Relaxed structures from a DFT study of interstitial H near the interface of SiO2 on Ge(001)

They can include metastable forms and reference structures, such as a clean host or a free molecule. Learned potentials proposed many of the starting structures, and made any amorphous part.

A periodic cell (Ge96H5O71Si30, charge -1), relaxed in r2SCAN:
202
Lattice="11.3532 0 0 0 11.3532 0 -0.0758 -0.4005 28.642" pbc="T T T"
O 0.05 5.661 0.405
O 6.109 10.69 0.602
Ge 9.751 10.16 0.702
Ge 6.956 6.822 0.808
Ge 10.304 4.351 0.913
Ge 7.665 2.172 1.044
Ge 2.044 1.842 1.127
Ge 3.729 3.669 1.101
Ge 4.584 9.927 1.059
Ge 1.163 6.793 1.184
Ge 8.354 0.078 2.236
Ge 8.473 5.451 2.184
Ge 11.173 8.597 2.165
Ge 0.078 2.703 2.336
Ge 5.619 2.696 2.324
Ge 2.965 11.293 2.349
Ge 5.66 8.243 2.379
Ge 2.745 5.451 2.457
Ge 9.836 7.039 3.601
Ge 1.393 9.851 3.626
Ge 9.936 1.272 3.7
Ge 7.021 4.153 3.728
Ge 7.114 9.812 3.676
Ge 4.322 1.295 3.849
Ge 4.212 6.889 3.787
Ge 1.34 4.11 3.893
Ge 8.505 2.729 5.097
Ge 11.243 5.625 5.123
Ge 2.773 8.398 5.092
Ge 8.492 8.404 5.122
Ge 0.018 11.248 5.129
Ge 2.826 2.689 5.218
Ge 5.68 5.555 5.21
Ge 5.699 11.175 5.181
Ge 9.862 4.178 6.545
Ge 4.201 9.795 6.548
Ge 9.935 9.807 6.536
Ge 1.393 1.293 6.602
Ge 7.111 1.292 6.553
Ge 4.247 4.123 6.601
Ge 1.361 6.992 6.55
Ge 7.077 7.013 6.579
Ge 11.306 2.754 7.945
Ge 5.667 2.691 7.99
Ge 2.796 5.558 7.964
Ge 8.466 5.57 7.993
Ge 5.624 8.394 7.968
Ge 11.317 8.4 7.997
Ge 2.801 11.215 7.989
Ge 8.512 11.222 7.961
Ge 4.229 1.272 9.402
Ge 9.909 1.322 9.356
Ge 1.382 4.135 9.393
Ge 7.064 4.137 9.407
Ge 4.219 6.972 9.384
Ge 9.891 6.972 9.421
Ge 1.376 9.824 9.418
Ge 7.049 9.812 9.369
Ge 5.641 -0.149 10.814
Ge 11.302 -0.07 10.797
Ge 2.799 2.692 10.809
Ge 8.488 2.696 10.79
Ge -0.029 5.544 10.822
Ge 5.625 5.547 10.807
Ge 2.815 8.398 10.794
Ge 8.444 8.406 10.812
Ge 7.072 1.268 12.203
Ge 4.229 4.105 12.216
Ge 9.914 4.08 12.218
Ge 1.402 6.997 12.198
Ge 7.019 6.982 12.239
Ge 4.214 9.798 12.249
Ge 9.841 9.894 12.187
Ge 1.369 1.297 12.265
Ge 11.308 8.5 13.503
Ge 5.668 2.657 13.61
Ge 2.819 5.543 13.595
Ge 8.464 5.509 13.561
Ge 2.763 -0.164 13.67
Ge 8.428 -0.107 13.71
Ge 11.304 2.689 13.722
Ge 5.591 8.382 13.709
Ge 9.927 6.997 14.809
Ge 4.191 1.278 15.031
Ge 7.102 4.068 15.006
Ge 1.348 4.228 15.063
Ge 4.154 6.957 15.119
Ge 1.361 9.757 15.109
Ge 6.995 9.799 15.147
Ge 9.864 1.272 15.182
Ge 0.378 6.19 16.203
Ge 3.052 3.016 16.288
Ge 5.509 5.307 16.336
Ge 8.704 8.463 16.281
Ge 2.242 7.853 16.363
Ge 5.534 -0.108 16.516
Ge 8.803 3.062 16.451
Ge 11.037 10.9 16.509
H 9.884 4.126 16.63
O 9.991 9.518 16.847
O 4.239 4.197 16.886
O 6.608 1.01 17.372
O 10.829 6.077 17.749
O 2.424 2.347 17.821
O 6.488 5.679 17.791
O 8.249 7.695 17.801
H 2.516 8.186 17.828
O 4.583 10.426 17.803
O 8.36 2.716 18.146
O 5.659 8.059 18.147
O -0.022 -0.043 18.222
Si 6.925 7.085 18.473
Si 7.014 1.958 18.619
O 1.18 4.487 18.741
Si 5.144 9.383 18.914
O 5.855 3.014 18.97
Si 2.186 3.287 19.109
Si 0.084 5.59 19.162
O 8.931 10.654 19.267
Si 10.533 10.736 19.514
O 3.528 4.005 19.617
O 6.403 9.99 19.7
O 0.762 6.864 19.902
O 10.976 9.235 19.921
O 7.221 1.109 19.975
O 4.017 8.931 19.964
Si 5.029 3.776 20.105
O 10.307 4.924 20.089
O 7.252 7.016 20.08
Si 7.62 10.913 20.169
O 1.622 2.407 20.343
O 5.559 5.237 20.47
O 10.832 0.374 20.758
Si 0.442 8.179 20.79
O 9.516 2.622 21.183
Si 6.844 5.88 21.174
Si 9.519 4.236 21.312
O 8.004 4.768 21.293
Si 3.352 8.411 21.334
O 1.811 8.892 21.291
O 3.325 6.784 21.432
O 5.037 2.969 21.509
O 7.902 10.607 21.723
O 1.641 4.563 21.819
Si 10.414 1.454 21.873
Si 1.589 2.915 21.885
O 11.028 7.667 22.131
Si 2.642 5.708 22.442
O 0.328 2.186 22.551
O 4.14 9.062 22.587
O 10.262 4.6 22.707
O 6.442 6.382 22.672
O 2.841 2.455 22.78
Si 4.22 3.29 22.871
Si 8.167 0.043 23.111
O 9.645 0.681 23.069
O 3.854 4.855 23.112
O 7.135 1.276 23.271
O 4.791 0.147 23.465
O 1.761 6.591 23.474
Si 0.342 7.386 23.591
Si 4.302 10.016 23.887
Si 5.761 1.264 24.115
O 5.104 2.736 24.077
O 8.302 5.37 24.141
Si 9.878 5.114 24.188
Si 7.02 6.32 24.202
O 0.583 8.823 24.273
O 7.94 10.359 24.319
O 10.693 6.482 24.472
O 7.478 7.811 24.581
O 2.864 10.18 24.587
O 5.456 9.429 24.87
Si 7.054 9.268 25.121
Si 1.6 9.498 25.323
O 10.151 4.041 25.366
O 6.104 5.706 25.411
O 6.056 0.964 25.671
O 8.287 2.324 26.182
O 0.79 10.585 26.212
O 2.184 8.318 26.262
Si 9.187 3.615 26.608
Si 6.788 1.963 26.718
H 9.626 8.062 26.654
O 7.463 9.359 26.687
O 5.982 3.385 26.79
Si 6.513 4.923 26.802
O 8.143 4.838 26.921
Si 8.589 8.572 27.583
Si 0.788 10.86 27.822
O 10.021 3.256 27.928
Si 2.438 8.365 27.856
O 1.657 0.842 28.098
O 6.803 1.17 28.108
O 5.93 5.651 28.131
O 3.949 8.841 28.153
H 3.899 3.657 28.292
O 7.977 7.369 28.444
O 10.704 -0.335 28.534
O 2.104 6.927 28.467
O 1.451 9.512 28.489
H 6.046 -0.33 28.599

A periodic cell (Ge96H5O71Si30, charge +1), relaxed in r2SCAN:
202
Lattice="11.3532 0 0 0 11.3532 0 -0.0758 -0.4005 28.642" pbc="T T T"
O 0.049 5.712 0.332
O 5.657 11.186 0.389
Ge 9.836 10.107 0.632
Ge 6.958 6.838 0.79
Ge 10.309 4.405 0.857
Ge 6.725 1.124 1.049
Ge 3.669 3.706 1.039
Ge 2.007 1.883 1.078
Ge 1.17 6.791 1.181
Ge 4.545 10.094 1.196
Ge 8.458 5.457 2.154
Ge 11.175 8.575 2.155
Ge 0.057 2.754 2.284
Ge 5.669 8.279 2.328
Ge 8.455 11.267 2.274
Ge 2.812 -0.015 2.401
Ge 5.474 2.731 2.358
Ge 2.726 5.45 2.455
Ge 9.823 7.022 3.587
Ge 9.907 1.334 3.656
Ge 7.041 4.111 3.66
Ge 4.186 6.929 3.741
Ge 1.324 9.83 3.662
Ge 7.095 9.781 3.718
Ge 4.24 1.287 3.892
Ge 1.32 4.108 3.891
Ge 8.466 2.717 5.098
Ge 5.653 5.536 5.126
Ge 11.225 5.619 5.119
Ge 2.749 8.397 5.096
Ge 8.479 8.363 5.137
Ge 11.298 11.255 5.109
Ge 5.672 11.181 5.188
Ge 2.775 2.696 5.255
Ge 9.839 4.172 6.537
Ge 1.336 6.99 6.55
Ge 4.177 9.787 6.548
Ge 9.894 9.81 6.538
Ge 1.336 1.278 6.599
Ge 7.081 1.29 6.562
Ge 4.231 4.14 6.584
Ge 7.041 6.965 6.554
Ge 11.276 2.749 7.949
Ge 5.641 2.703 7.984
Ge 2.778 5.563 7.961
Ge 8.441 5.558 7.989
Ge 5.604 8.371 7.951
Ge 11.295 8.407 7.99
Ge 2.768 11.21 7.981
Ge 8.48 11.219 7.97
Ge 4.199 1.276 9.388
Ge 9.883 1.318 9.362
Ge 1.362 4.135 9.386
Ge 7.044 4.133 9.41
Ge 4.199 6.971 9.386
Ge 9.867 6.975 9.409
Ge 1.354 9.821 9.421
Ge 7.021 9.798 9.362
Ge 5.612 -0.152 10.798
Ge 11.284 -0.07 10.801
Ge 2.777 2.693 10.805
Ge 8.468 2.696 10.796
Ge 5.608 5.546 10.807
Ge 11.304 5.551 10.813
Ge 2.797 8.399 10.795
Ge 8.426 8.406 10.808
Ge 7.048 1.26 12.193
Ge 4.212 4.101 12.213
Ge 9.899 4.088 12.217
Ge 1.386 6.997 12.197
Ge 7.004 6.982 12.237
Ge 9.823 9.891 12.188
Ge 1.355 1.299 12.268
Ge 4.193 9.804 12.251
Ge 11.299 8.505 13.505
Ge 5.651 2.652 13.605
Ge 2.804 5.541 13.592
Ge 8.45 5.516 13.563
Ge 2.752 -0.156 13.682
Ge 8.407 -0.107 13.706
Ge 11.294 2.699 13.718
Ge 5.575 8.383 13.703
Ge 9.921 7.001 14.809
Ge 4.188 1.281 15.046
Ge 7.079 4.07 14.998
Ge 1.342 4.227 15.068
Ge 4.138 6.959 15.111
Ge 1.342 9.771 15.119
Ge 6.975 9.798 15.144
Ge 9.844 1.286 15.167
Ge 0.375 6.193 16.203
Ge 3.048 3.018 16.305
Ge 5.488 5.308 16.334
Ge 8.7 8.476 16.269
Ge 8.79 3.078 16.439
Ge 2.233 7.862 16.36
Ge 5.532 -0.111 16.537
Ge 11.014 10.931 16.512
H 9.867 4.149 16.6
O 9.966 9.55 16.838
O 4.221 4.209 16.913
O 6.648 0.98 17.372
O 2.435 2.328 17.829
O 6.488 5.688 17.764
O 10.852 6.064 17.756
O 8.263 7.686 17.777
H 2.523 8.19 17.822
O 4.59 10.437 17.835
O 8.364 2.728 18.133
O 5.679 8.081 18.133
O 11.281 0.023 18.218
Si 6.933 7.09 18.45
Si 7.041 1.935 18.619
O 1.269 4.515 18.716
Si 5.165 9.386 18.934
O 5.856 2.957 18.983
Si 2.196 3.263 19.122
Si 0.144 5.582 19.156
O 8.957 10.579 19.352
Si 10.56 10.743 19.529
O 3.545 3.894 19.717
O 6.417 9.994 19.728
O 0.825 6.86 19.888
O 11.101 9.256 19.857
O 7.287 1.102 19.977
O 4.063 8.908 20
Si 5.071 3.726 20.142
O 10.389 4.889 20.09
O 7.264 7.017 20.054
Si 7.637 10.902 20.213
O 1.537 2.415 20.331
O 5.594 5.209 20.422
O 10.851 0.353 20.797
Si 0.505 8.185 20.757
Si 6.872 5.862 21.128
O 9.548 2.615 21.218
Si 9.566 4.231 21.304
O 8.058 4.78 21.262
O 1.862 8.868 21.332
Si 3.403 8.387 21.368
O 3.378 6.762 21.475
O 5.162 2.991 21.587
O 1.656 4.548 21.84
O 7.851 10.637 21.79
Si 10.439 1.442 21.908
Si 1.598 2.9 21.879
O 11.041 7.687 22.077
Si 2.659 5.687 22.463
O 0.359 2.167 22.592
O 6.455 6.358 22.629
O 4.181 9.047 22.639
O 2.892 2.417 22.703
O 10.295 4.619 22.706
Si 4.25 3.27 22.896
O 9.656 0.672 23.104
Si 8.165 0.07 23.164
O 3.853 4.827 23.158
O 7.163 1.318 23.392
O 1.757 6.591 23.468
Si 0.347 7.405 23.532
O 4.871 0.12 23.569
Si 4.334 10.001 23.93
O 8.315 5.366 24.139
Si 7.03 6.311 24.148
Si 5.788 1.278 24.228
O 5.06 2.711 24.16
Si 9.902 5.161 24.166
O 0.596 8.849 24.218
O 10.669 6.558 24.435
O 7.913 10.381 24.382
O 7.47 7.815 24.523
O 2.892 10.195 24.628
O 5.429 9.394 24.996
Si 7.055 9.241 25.128
Si 1.593 9.508 25.273
O 10.219 4.15 25.392
O 6.108 5.717 25.368
O 6.086 1.011 25.808
O 8.297 2.455 26.059
O 2.182 8.303 26.219
O 0.778 10.561 26.201
Si 9.204 3.704 26.571
H 9.613 7.921 26.598
O 7.452 9.254 26.713
Si 6.881 2.06 26.754
Si 6.532 4.986 26.772
O 6.015 3.446 26.868
O 8.163 4.929 26.926
H 4.561 9.184 27.342
Si 8.643 8.506 27.549
Si 2.408 8.35 27.794
Si 0.827 10.883 27.79
O 9.959 3.259 27.922
O 1.699 0.861 28.047
O 5.935 5.8 28.055
O 4.009 8.855 28.073
O 7.223 1.438 28.192
H 3.934 3.672 28.246
O 2.22 6.966 28.531
O 1.546 9.545 28.46
O 10.782 -0.329 28.572
O 8.073 7.434 28.596

A periodic cell (Ge96H5O71Si30, net moment 1 μB), relaxed in r2SCAN:
202
Lattice="11.3532 0 0 0 11.3532 0 -0.0758 -0.4005 28.642" pbc="T T T"
O 0.019 5.704 0.398
O 5.69 11.182 0.407
Ge 3.896 3.148 0.451
Ge 9.804 10.062 0.657
Ge 6.911 6.85 0.811
Ge 10.286 4.396 0.893
Ge 1.949 1.815 1.044
Ge 4.501 10.045 1.048
Ge 6.738 1.093 1.079
Ge 1.201 6.768 1.179
Ge 8.433 5.475 2.16
Ge 11.189 8.56 2.169
Ge 5.45 2.744 2.317
Ge 0.076 2.767 2.3
Ge 5.64 8.339 2.328
Ge 8.472 11.25 2.31
Ge 2.826 11.293 2.345
Ge 2.794 5.499 2.495
Ge 7.003 4.135 3.645
Ge 9.822 7.024 3.59
Ge 9.916 1.344 3.663
Ge 1.328 9.848 3.657
Ge 7.09 9.775 3.73
Ge 4.204 1.287 3.84
Ge 4.193 6.997 3.783
Ge 1.369 4.126 3.875
Ge 8.443 2.73 5.08
Ge 5.643 5.564 5.138
Ge 11.234 5.627 5.109
Ge 2.738 8.446 5.129
Ge 8.481 8.367 5.147
Ge 11.304 11.265 5.115
Ge 2.783 2.693 5.25
Ge 5.658 11.206 5.162
Ge 9.838 4.177 6.524
Ge 1.339 6.999 6.549
Ge 9.9 9.815 6.538
Ge 1.341 1.286 6.604
Ge 7.072 1.295 6.551
Ge 4.231 4.145 6.58
Ge 7.049 6.971 6.565
Ge 4.182 9.824 6.562
Ge 11.27 2.754 7.944
Ge 5.644 2.711 7.983
Ge 2.778 5.567 7.959
Ge 8.449 5.563 7.993
Ge 5.606 8.386 7.951
Ge 11.298 8.412 7.995
Ge 2.772 11.232 7.999
Ge 8.477 11.224 7.962
Ge 4.205 1.292 9.399
Ge 9.882 1.32 9.358
Ge 1.36 4.141 9.384
Ge 7.05 4.136 9.411
Ge 4.201 6.978 9.382
Ge 9.871 6.98 9.415
Ge 1.36 9.826 9.424
Ge 7.025 9.805 9.364
Ge 5.616 -0.145 10.803
Ge 11.285 -0.067 10.8
Ge 2.777 2.705 10.81
Ge 8.472 2.697 10.798
Ge 5.612 5.553 10.805
Ge 11.309 5.554 10.817
Ge 2.802 8.402 10.798
Ge 8.428 8.411 10.811
Ge 7.055 1.262 12.199
Ge 4.216 4.11 12.217
Ge 9.903 4.088 12.218
Ge 1.391 6.998 12.2
Ge 7.007 6.986 12.239
Ge 9.827 9.893 12.191
Ge 1.359 1.302 12.267
Ge 4.199 9.805 12.253
Ge 11.303 8.505 13.508
Ge 5.656 2.657 13.607
Ge 2.81 5.545 13.599
Ge 8.454 5.516 13.564
Ge 2.755 -0.155 13.681
Ge 8.413 -0.108 13.712
Ge 11.298 2.698 13.721
Ge 5.579 8.385 13.709
Ge 9.927 6.997 14.811
Ge 4.194 1.279 15.043
Ge 7.086 4.073 15.002
Ge 1.348 4.225 15.07
Ge 4.143 6.962 15.121
Ge 1.348 9.768 15.119
Ge 9.852 1.281 15.172
Ge 6.982 9.796 15.151
Ge 0.38 6.188 16.207
Ge 3.056 3.015 16.302
Ge 5.497 5.311 16.341
Ge 8.703 8.465 16.276
Ge 8.797 3.073 16.439
Ge 2.235 7.862 16.367
Ge 5.538 -0.11 16.537
Ge 11.021 10.921 16.516
H 9.874 4.144 16.6
O 9.973 9.539 16.84
O 4.229 4.207 16.907
O 6.646 0.989 17.375
O 2.454 2.322 17.83
O 6.485 5.684 17.782
O 10.854 6.042 17.758
O 8.276 7.669 17.784
H 2.52 8.195 17.828
O 4.595 10.435 17.832
O 8.376 2.722 18.135
O 5.7 8.086 18.133
O 11.295 -0.003 18.224
Si 6.942 7.085 18.464
Si 7.048 1.94 18.624
O 1.264 4.49 18.724
Si 5.169 9.384 18.934
O 5.874 2.973 18.987
Si 2.217 3.256 19.125
Si 0.148 5.568 19.16
O 8.953 10.583 19.338
Si 10.557 10.726 19.532
O 3.563 3.914 19.696
O 6.412 10 19.735
O 0.832 6.852 19.876
O 11.073 9.233 19.871
O 7.288 1.103 19.978
O 4.057 8.891 19.98
Si 5.08 3.73 20.149
O 10.394 4.888 20.102
O 7.268 7.014 20.068
Si 7.64 10.902 20.215
O 1.589 2.389 20.336
O 5.605 5.207 20.456
O 10.855 0.344 20.79
Si 0.503 8.167 20.761
O 9.558 2.608 21.21
Si 6.884 5.864 21.156
Si 9.577 4.223 21.319
O 8.07 4.778 21.274
O 1.859 8.866 21.309
Si 3.401 8.39 21.362
O 3.379 6.763 21.476
O 5.152 2.966 21.578
O 1.681 4.531 21.824
O 7.874 10.632 21.783
Si 10.448 1.434 21.903
Si 1.622 2.884 21.884
O 11.057 7.649 22.081
Si 2.675 5.673 22.46
O 0.372 2.157 22.578
O 4.179 9.072 22.607
O 2.901 2.408 22.733
O 10.309 4.592 22.72
O 6.479 6.362 22.655
Si 4.267 3.255 22.906
O 9.668 0.67 23.1
O 3.876 4.817 23.145
Si 8.182 0.054 23.169
O 7.172 1.294 23.394
O 1.764 6.549 23.473
Si 0.363 7.377 23.544
O 4.86 0.13 23.584
Si 4.343 9.994 23.93
O 8.324 5.329 24.143
Si 5.802 1.263 24.245
O 5.093 2.708 24.162
Si 9.912 5.136 24.184
Si 7.056 6.3 24.18
O 0.633 8.817 24.207
O 10.677 6.534 24.44
O 7.959 10.354 24.372
O 7.533 7.788 24.558
O 2.899 10.169 24.621
O 5.482 9.364 24.907
Si 7.083 9.226 25.128
Si 1.617 9.467 25.293
O 10.232 4.127 25.41
O 6.127 5.708 25.393
O 6.117 0.994 25.817
O 8.324 2.427 26.083
O 2.192 8.29 26.248
O 0.743 10.518 26.17
Si 9.218 3.684 26.595
H 9.639 7.921 26.641
O 7.487 9.27 26.706
Si 6.905 2.034 26.78
Si 6.544 4.967 26.797
O 6.039 3.423 26.863
O 8.176 4.91 26.936
Si 8.627 8.483 27.562
Si 2.437 8.348 27.839
Si 0.74 10.806 27.767
O 9.971 3.252 27.95
O 1.572 0.804 28.025
H 4.339 1.78 28.023
O 5.923 5.73 28.095
O 7.245 1.44 28.229
O 3.933 8.846 28.182
O 10.677 -0.375 28.52
H 3.587 4.124 28.502
O 2.111 6.906 28.452
O 8.031 7.369 28.546
O 1.42 9.479 28.461

A periodic cell (Ge96H5O71Si30, net moment 1 μB), relaxed in r2SCAN:
202
Lattice="11.3532 0 0 0 11.3532 0 -0.0758 -0.4005 28.642" pbc="T T T"
O 0.054 5.663 0.399
O 6.098 10.716 0.613
Ge 9.757 10.165 0.667
Ge 6.95 6.82 0.798
Ge 10.307 4.356 0.899
Ge 7.674 2.172 1.034
Ge 4.581 9.929 1.044
Ge 2.047 1.841 1.112
Ge 3.741 3.665 1.089
Ge 1.169 6.793 1.174
Ge 8.358 0.06 2.233
Ge 8.47 5.452 2.184
Ge 11.167 8.601 2.162
Ge 0.081 2.703 2.329
Ge 5.62 2.686 2.332
Ge 2.954 11.287 2.344
Ge 5.657 8.242 2.373
Ge 2.756 5.443 2.453
Ge 9.832 7.041 3.59
Ge 1.386 9.85 3.618
Ge 9.933 1.275 3.686
Ge 7.022 4.151 3.72
Ge 7.11 9.807 3.663
Ge 4.312 1.287 3.843
Ge 4.208 6.893 3.776
Ge 1.34 4.112 3.883
Ge 8.508 2.734 5.102
Ge 11.242 5.63 5.125
Ge 2.77 8.402 5.096
Ge 8.487 8.404 5.129
Ge 0.014 11.248 5.13
Ge 2.823 2.687 5.225
Ge 5.671 5.554 5.211
Ge 5.703 11.177 5.184
Ge 7.112 1.294 6.549
Ge 9.866 4.18 6.546
Ge 1.361 6.994 6.548
Ge 4.205 9.796 6.543
Ge 9.933 9.809 6.532
Ge 1.388 1.291 6.601
Ge 4.245 4.122 6.6
Ge 7.073 7.006 6.574
Ge 5.669 2.691 7.998
Ge 11.306 2.753 7.955
Ge 2.795 5.56 7.972
Ge 8.469 5.57 8.001
Ge 5.624 8.393 7.975
Ge 11.318 8.402 8.004
Ge 2.804 11.215 7.995
Ge 8.51 11.223 7.97
Ge 4.229 1.274 9.404
Ge 9.908 1.322 9.36
Ge 1.384 4.135 9.396
Ge 7.065 4.138 9.41
Ge 4.219 6.973 9.388
Ge 9.891 6.976 9.424
Ge 1.377 9.826 9.42
Ge 7.05 9.811 9.372
Ge 5.641 -0.148 10.824
Ge 11.302 -0.069 10.807
Ge 2.799 2.693 10.82
Ge 8.489 2.698 10.801
Ge -0.028 5.548 10.829
Ge 5.626 5.548 10.816
Ge 2.815 8.4 10.803
Ge 8.445 8.408 10.823
Ge 7.073 1.269 12.207
Ge 4.231 4.105 12.223
Ge 9.918 4.084 12.223
Ge 1.403 6.999 12.204
Ge 7.019 6.983 12.245
Ge 9.841 9.896 12.194
Ge 1.37 1.298 12.272
Ge 4.215 9.8 12.255
Ge 11.31 8.503 13.515
Ge 5.669 2.656 13.62
Ge 2.82 5.545 13.604
Ge 8.465 5.509 13.57
Ge 2.765 -0.162 13.682
Ge 8.43 -0.104 13.722
Ge 11.306 2.692 13.732
Ge 5.591 8.383 13.719
Ge 9.927 6.997 14.813
Ge 4.193 1.279 15.039
Ge 7.103 4.067 15.012
Ge 1.349 4.231 15.068
Ge 4.153 6.959 15.127
Ge 1.363 9.761 15.12
Ge 9.864 1.278 15.19
Ge 6.994 9.802 15.151
Ge 0.377 6.192 16.212
Ge 3.053 3.017 16.298
Ge 5.51 5.308 16.341
Ge 8.705 8.466 16.286
Ge 2.242 7.856 16.375
Ge 5.536 -0.108 16.527
Ge 8.803 3.068 16.464
Ge 11.038 10.909 16.519
H 9.883 4.134 16.637
O 9.995 9.522 16.837
O 4.238 4.202 16.888
O 6.619 1.009 17.368
O 10.824 6.072 17.749
O 2.421 2.343 17.822
O 6.5 5.681 17.782
O 8.257 7.698 17.803
H 2.522 8.189 17.837
O 4.585 10.424 17.805
O 5.666 8.061 18.138
O -0.027 -0.033 18.227
O 8.36 2.717 18.153
Si 6.93 7.087 18.473
Si 7.013 1.954 18.625
O 1.188 4.491 18.728
Si 5.147 9.378 18.917
O 5.849 3.006 18.965
Si 2.18 3.283 19.112
Si 0.086 5.585 19.162
O 8.932 10.652 19.272
Si 10.534 10.736 19.522
O 3.525 3.988 19.627
O 6.406 9.986 19.701
O 0.763 6.86 19.896
O 10.983 9.232 19.908
O 7.218 1.105 19.978
O 4.019 8.919 19.96
Si 5.03 3.771 20.106
O 10.312 4.909 20.084
O 7.256 7.017 20.077
Si 7.621 10.909 20.175
O 1.599 2.409 20.34
O 5.561 5.237 20.449
O 10.836 0.365 20.77
Si 0.444 8.177 20.784
O 9.517 2.613 21.187
Si 6.844 5.874 21.164
Si 9.519 4.227 21.308
O 8.005 4.762 21.283
Si 3.352 8.404 21.332
O 1.812 8.888 21.287
O 3.323 6.778 21.431
O 5.056 2.978 21.516
O 7.9 10.606 21.73
O 1.638 4.56 21.82
Si 10.416 1.449 21.883
Si 1.585 2.913 21.885
O 11.025 7.667 22.122
Si 2.638 5.705 22.444
O 0.329 2.183 22.56
O 4.14 9.057 22.584
O 10.26 4.598 22.702
O 6.439 6.374 22.66
O 2.847 2.449 22.762
Si 4.222 3.29 22.87
Si 8.167 0.042 23.117
O 9.645 0.678 23.079
O 3.85 4.853 23.116
O 7.135 1.276 23.281
O 4.792 0.142 23.464
O 1.756 6.591 23.472
Si 0.336 7.385 23.582
Si 4.301 10.012 23.881
Si 5.757 1.262 24.115
O 5.098 2.732 24.082
O 8.296 5.361 24.14
Si 9.875 5.116 24.18
Si 7.017 6.315 24.188
O 0.576 8.824 24.266
O 7.937 10.36 24.327
O 10.683 6.487 24.465
O 7.477 7.806 24.567
O 2.863 10.178 24.584
O 5.451 9.423 24.87
Si 7.048 9.26 25.11
Si 1.597 9.497 25.31
O 10.152 4.049 25.366
O 6.099 5.708 25.4
O 6.049 0.966 25.677
O 8.281 2.333 26.179
O 0.788 10.584 26.206
O 2.176 8.317 26.257
Si 9.183 3.624 26.598
H 9.614 8.014 26.64
Si 6.782 1.972 26.71
O 7.454 9.335 26.684
O 5.977 3.393 26.795
Si 6.51 4.93 26.787
O 8.14 4.847 26.924
Si 8.59 8.555 27.563
Si 2.44 8.37 27.844
Si 0.794 10.864 27.809
O 10.012 3.257 27.924
O 1.665 0.846 28.087
O 6.803 1.187 28.111
O 5.928 5.671 28.115
O 3.953 8.846 28.141
H 3.924 3.655 28.284
O 10.717 -0.322 28.538
O 2.113 6.935 28.471
O 7.995 7.393 28.495
O 1.457 9.518 28.486
H 6.037 -0.317 28.595
